4H-SiC in P63mc, Ga on Si's site next to Mg on Si's site, 4H polytype, charge -1, Cs symmetry | HSE06 at r²SCAN's lattice (remark: the ground state's spin is unsure) | mean distance from Mg to 4 C neighbours (for the defect's Mg): 2.104 Å